* WMo2Se6 in P3m1, hole carriers: HSE06 with spin–orbit coupling Seebeck coefficient at 900 K (doping 1e+18 per cm³) 576 μV/K, Seebeck coefficient at 900 K (doping 1e+19 per cm³) 382 μV/K, Seebeck coefficient at 900 K (doping 1e+20 per cm³) 204 μV/K, Seebeck coefficient at 900 K (doping 1e+21 per cm³) 97 μV/K
* Sr4SnO6 in R-3c, hole carriers: HSE06 with spin–orbit coupling (remark: The holes are so heavy that they may hop rather than move in bands, which the calculation assumes) Seebeck coefficient at 900 K (doping 1e+18 per cm³) 896 μV/K, Seebeck coefficient at 900 K (doping 1e+19 per cm³) 698 μV/K, Seebeck coefficient at 900 K (doping 1e+20 per cm³) 500 μV/K, Seebeck coefficient at 900 K (doping 1e+21 per cm³) 301 μV/K
* Cd3ZnS4 in P-43m, electrons: HSE06 with spin–orbit coupling Seebeck coefficient at 900 K (doping 1e+18 per cm³) -420 μV/K, Seebeck coefficient at 900 K (doping 1e+19 per cm³) -229 μV/K, Seebeck coefficient at 900 K (doping 1e+20 per cm³) -82 μV/K
* BaTiV2O8 in P-3m1, holes: HSE06 with spin–orbit coupling Seebeck coefficient at 900 K (doping 1e+18 per cm³) 753 μV/K, Seebeck coefficient at 900 K (doping 1e+19 per cm³) 554 μV/K, Seebeck coefficient at 900 K (doping 1e+20 per cm³) 357 μV/K, Seebeck coefficient at 900 K (doping 1e+21 per cm³) 175 μV/K